Simulation summary

Q: What does DFT-HSE06 give for ordered Rb$_{0.5}$K$_{0.5}$Na$_2$P (space group #123)?
A: The calculated E$_g$ is 1.6 eV.